Within DD-r2SCANH, 8H-SiC (space group P6$_{3}$mc) is found to have a theoretical largest energy gap near the Fermi level of 2.982 eV and a theoretical HOMO-LUMO gap of 2.982 eV. Measurements on SiC (P63mc) find a band gap of 2.86 eV (8H, indirect, exciton gap).
Within GGA-PBEsol, an As dopant on a P site in K$_{3}$InP$_{2}$ (potassium indium phosphide) (space group C2/c) (1 out of 8) is found to have a theoretical largest energy gap near the Fermi level of 0.790 eV and a theoretical HOMO-LUMO gap of 0.790 eV.
Within HSE, a neutral Te interstitial in KCuTe (space group P63/mmc) (24-atom cell) (remark: doubtful) is found to have a theoretical largest energy gap near the Fermi level of 0.899 eV.
Within r²SCAN, a Si dopant on an Al site in AlB$_{2}$N$_{3}$ (space group P6$_{3}$mc) (x_Si = 25%) is found to have a theoretical largest energy gap near the Fermi level of 1.771 eV and a theoretical HOMO-LUMO gap of 0.586 eV.
Ga substituting for V (site 3 of 3) in V3SnO8 (space group P1) (1 in 9) was studied in HISS, where its theoretical largest energy gap near the Fermi level equals 3.527 eV, its theoretical HOMO-LUMO gap equals 3.527 eV, its net spin magnetisation per cell equals 7 Bohr magnetons and its largest on-site spin moment equals 0.854 Bohr magnetons.
Ca$_{2}$MnWN$_{4}$ (calcium manganese tungsten nitride) (space group Pmn2$_{1}$) was studied in r2SCAN50, where its theoretical largest energy gap near the Fermi level equals 5.624 eV, its theoretical HOMO-LUMO gap equals 5.624 eV and its largest on-site spin moment equals 4.337 Bohr magnetons.
Mg2YBiO6 (space group R3) was studied in DD-r2SCANH (remark: doubtful), where its theoretical largest energy gap near the Fermi level equals 4.321 eV.
Within DD-r2SCANH, a W dopant on a Ge site in chalcopyrite ZnGeAs$_{2}$ (space group I$\bar{4}$2d) (1 out of 10) is found to have a theoretical largest energy gap near the Fermi level of 0.937 eV, a theoretical HOMO-LUMO gap of 0.937 eV, a net spin magnetisation per cell of 2 Bohr magnetons and a largest on-site spin moment of 1.213 Bohr magnetons. In the lab, undoped ZnGeAs2 (I-42d) shows a band gap of 1.15 eV.
Within GGA-PBEsol, a neutral S-on-Pb antisite in MgPb2S3 (space group Immm) (30-atom cell) is found to have a theoretical largest energy gap near the Fermi level of 0.647 eV and a theoretical HOMO-LUMO gap of 0.000 eV.
A neutral Te-on-Se antisite defect (site 3 of 5) in Cd$_{7}$ZnSe$_{5}$Te$_{3}$ (space group P3m1) (cell size N$_{atoms}$ = 48) was studied in HSE, where its theoretical largest energy gap near the Fermi level equals 0.974 eV and its theoretical HOMO-LUMO gap equals 0.974 eV.
Within r²SCAN, a neutral Si vacancy in K2SiH6 (space group Fm-3m) (36-atom cell) is found to have a theoretical largest energy gap near the Fermi level of 2.369 eV and a theoretical HOMO-LUMO gap of 2.369 eV.
A Sb dopant on a P site (site 3 of 3) in In$_{2}$Al$_{4}$P$_{3}$As$_{3}$ (space group P3m1) (1 out of 12) was studied in optB86b-vdW, where its theoretical largest energy gap near the Fermi level equals 0.879 eV and its theoretical HOMO-LUMO gap equals 0.879 eV.
A F dopant on an O site (site 3 of 3) in CaLa$_{2}$ZrO$_{6}$ (calcium lanthanum zirconium oxide) (space group P2$_{1}$/c) (1 out of 24) was studied in HSE, where its theoretical largest energy gap near the Fermi level equals 4.766 eV, its theoretical HOMO-LUMO gap equals 1.326 eV, its net spin magnetisation per cell equals 1 Bohr magnetons and its largest on-site spin moment equals 0.340 Bohr magnetons.
A Cd dopant on a Ga site (site 2 of 7) in Ga$_{7}$AlP$_{4}$As$_{4}$ (space group R3m) (x_Cd = 14.3%) was studied in mTASK (remark: doubtful: the cells may be in different spin or electronic states, so their differences needn't come from the stated change), where its theoretical largest energy gap near the Fermi level equals 0.738 eV.
Within RS-DDH, a Ge dopant on an O site in AgNCO (space group P2$_{1}$/m) (1 out of 8) (remark: doubtful) is found to have a theoretical largest energy gap near the Fermi level of 2.055 eV.
A neutral Cs interstitial in CsPdO$_{6}$I (space group P312) (cell size N$_{atoms}$ = 27) was studied in WC (remark: doubtful: a missing or small moment may come from starting with too little spin, or none), where its theoretical largest energy gap near the Fermi level equals 1.359 eV and its theoretical HOMO-LUMO gap equals 0.000 eV.
A neutral Rb vacancy (4-fold site) in Rb$_{4}$IrO$_{4}$ (rubidium iridium oxide) (space group C2/m) (cell size N$_{atoms}$ = 36) was studied in r2SCAN0 (remark: doubtful), where its theoretical largest energy gap near the Fermi level equals 1.372 eV.
InGa$_{3}$Al$_{4}$As$_{8}$ (indium gallium aluminum arsenide) (space group Cm) was studied in r²SCAN, where its theoretical largest energy gap near the Fermi level equals 0.986 eV and its theoretical HOMO-LUMO gap equals 0.986 eV.
A neutral B vacancy in GaBP2 (space group Pmc21) (32-atom cell) was studied in r²SCAN, where its theoretical largest energy gap near the Fermi level equals 0.237 eV and its theoretical HOMO-LUMO gap equals 0.000 eV.
A neutral Li vacancy in Li$_{2}$HgSiSe$_{4}$ (space group I$\bar{4}$2m) (cell size N$_{atoms}$ = 32) was studied in HSE, where its theoretical largest energy gap near the Fermi level equals 1.981 eV and its theoretical HOMO-LUMO gap equals 0.000 eV.
Ga$_{3}$Al$_{5}$P$_{5}$As$_{3}$ (space group Cm) was studied in DD-RSH-CAM, where its theoretical largest energy gap near the Fermi level equals 2.366 eV and its theoretical HOMO-LUMO gap equals 2.366 eV.
Cu2HgSnTe4 (space group I-42m) was studied in PBEsol0, where its theoretical largest energy gap near the Fermi level equals 1.159 eV and its theoretical HOMO-LUMO gap equals 1.159 eV.
Within r²SCAN, InAl5As5Sb (space group Cm) is found to have a theoretical largest energy gap near the Fermi level of 1.363 eV and a theoretical HOMO-LUMO gap of 1.363 eV.
Within HSE, a Sn dopant on a Bi site (site 2 of 2) in GeBi$_{4}$Se$_{7}$ (space group P$\bar{3}$m1) (1 out of 12) (remark: doubtful) is found to have a theoretical largest energy gap near the Fermi level of 0.321 eV.